Simulation summary

Formula; Symmetry; Theory; Result
Y₂InAs; Cmcm, no. 63; r2SCAN+rVV10; "elastic tensor component C11 83.1 GPa; elastic tensor component C12 49.9 GPa; elastic tensor component C13 67.3 GPa; elastic tensor component C22 146 GPa; elastic tensor component C23 31.0 GPa; elastic tensor component C33 119 GPa"
Y₂CuAuAl₆; P4mm, no. 99; DFT (r2SCAN); "elastic tensor component C11 148 GPa; elastic tensor component C12 53.8 GPa; elastic tensor component C13 82.3 GPa; elastic tensor component C33 132 GPa; elastic tensor component C44 60.4 GPa; elastic tensor component C66 63.6 GPa"
NbO₂; P1̄, no. 2; DFT (r2SCAN); "elastic tensor component C24 -2.1 GPa; elastic tensor component C25 6.7 GPa; elastic tensor component C26 -36.4 GPa; elastic tensor component C34 -8.7 GPa; elastic tensor component C35 6.5 GPa; elastic tensor component C36 -31.1 GPa"
Sc4GeSbSe2; P2/m; DFT (r2SCAN); "elastic tensor component C44 63.2 GPa; elastic tensor component C55 61.0 GPa; elastic tensor component C66 48.5 GPa; elastic tensor component C15 -11.5 GPa; elastic tensor component C25 13.6 GPa; elastic tensor component C35 0.4 GPa"
Y₂AsO; Pmmn, no. 59; DFT (r2SCAN); "elastic tensor component C44 36.8 GPa; elastic tensor component C55 39.0 GPa; elastic tensor component C66 84.0 GPa"
PdPt2Te4; C2/m; DFT (r2SCAN); "elastic tensor component C11 85.9 GPa; elastic tensor component C12 60.1 GPa; elastic tensor component C13 59.2 GPa; elastic tensor component C22 140 GPa; elastic tensor component C23 68.6 GPa; elastic tensor component C33 107 GPa"
CoFeCrO₄; P4₁22, no. 91; r2SCAN+U; "elastic tensor component C11 299 GPa; elastic tensor component C12 115 GPa; elastic tensor component C13 156 GPa; elastic tensor component C33 256 GPa; elastic tensor component C44 92.5 GPa; elastic tensor component C66 51.0 GPa"
Ca₄PdN₂; Cmcm, no. 63; DFT (r2SCAN); "elastic tensor component C11 126 GPa; elastic tensor component C12 37.0 GPa; elastic tensor component C13 37.4 GPa; elastic tensor component C22 108 GPa; elastic tensor component C23 51.9 GPa; elastic tensor component C33 108 GPa"
BaCu₂SiSeS₃; P1, no. 1; DFT (r2SCAN); "elastic tensor component C11 75.7 GPa; elastic tensor component C12 43.3 GPa; elastic tensor component C13 22.3 GPa; elastic tensor component C22 106 GPa; elastic tensor component C23 22.1 GPa; elastic tensor component C33 47.0 GPa"
Ag₂MgGeO₄; I4̄, no. 82; DFT (r2SCAN); elastic tensor component C16 -2.0 GPa
C18H18AuN6NaO2S6; P-1; r2SCAN+rVV10; "elastic tensor component C11 19.4 GPa; elastic tensor component C12 8.2 GPa; elastic tensor component C13 10.9 GPa; elastic tensor component C22 21.7 GPa; elastic tensor component C23 16.2 GPa; elastic tensor component C33 24.7 GPa"
VNi9Si2; P4/mmm; DFT (r2SCAN); "elastic tensor component C11 351 GPa; elastic tensor component C12 181 GPa; elastic tensor component C13 189 GPa; elastic tensor component C33 337 GPa; elastic tensor component C44 147 GPa; elastic tensor component C66 145 GPa"
Ba₄FeTaO₈; Cmmm, no. 65; r2SCAN+U; "elastic tensor component C11 202 GPa; elastic tensor component C12 77.1 GPa; elastic tensor component C13 52.2 GPa; elastic tensor component C22 185 GPa; elastic tensor component C23 76.2 GPa; elastic tensor component C33 202 GPa"
Ca2N2Se; P-1; DFT (r2SCAN); "elastic tensor component C11 101 GPa; elastic tensor component C12 43.5 GPa; elastic tensor component C13 36.9 GPa; elastic tensor component C22 106 GPa; elastic tensor component C23 39.3 GPa; elastic tensor component C33 95.2 GPa"
YMgGa; P6̄2m, no. 189; DFT (r2SCAN); "elastic tensor component C11 125 GPa; elastic tensor component C12 26.8 GPa; elastic tensor component C13 39.1 GPa; elastic tensor component C33 120 GPa; elastic tensor component C44 68.1 GPa"
TiNiRuZn; Pmmm, no. 47; DFT (r2SCAN); "elastic tensor component C11 271 GPa; elastic tensor component C12 186 GPa; elastic tensor component C13 159 GPa; elastic tensor component C22 281 GPa; elastic tensor component C23 125 GPa; elastic tensor component C33 298 GPa"